Simulation summary

KSbTe2 (#227)
functional: r2SCAN
magnetic moment: 0.00 μB per atom

IrAc4CSeI (#6)
functional: r2SCAN
density: 8.33 g/cm³
energy above competing phases: 53 meV/atom
cohesive energy: 5.25 eV/atom
states at Fermi level: 0.21 per eV per atom